PET-OMat-S (machine-learned potential) gives a substitutional lanthanum impurity at the titanium site (La_Ti) in delta-TiN (1 in every 27 substituted) a substitution energy of 4.07 eV.
HSE06 predicts that a slab model of the (10-10) surface of GaPt2Y (≈11-Å-thick layer with the outermost Pt substituted by Pd, indices in the ordered crystal's lattice basis) has a calculated band gap of 0.00 eV.
HSE06 gives the (1 0 0) Nb2TaC3 surface (P4/nmm, no. 129) (t_film = 4.7 Å) (remark: doubtful: it includes the strain energy of another functional's geometry) a surface energy of 3.60 J/m².
PBEsol predicts that Zn2CuIrBa4 (P-6m2, no. 187) has an elastic stiffness coefficient c33 of 21.44 GPa, an elastic stiffness coefficient c44 of 3.45 GPa, a Hill-averaged Poisson ratio of 0.338, a polycrystalline longitudinal elastic wave velocity v_l of 2.278 km/s, an isotropic aggregate V_S of 1.126 km/s and a Debye temperature derived from elastic moduli of 115.0 K.